First-principles data

Crystal & Space group & System & Functional & Intrinsic (phonon-limited) resistivity ρ$_e$-ph at T = 300 K (r²SCAN plus SOC correction, if any) [uOhm cm] & Electron mean free path λ at 300 K (r2SCAN, with any SOC correction) [nm] \\
\hline
tetragonal Sc$_3$Zr$_2$N$_5$ & #139 & spin-orbit: if heavy & phonons alone in r2SCAN, at 300 K & 12.10 & 12.2 \\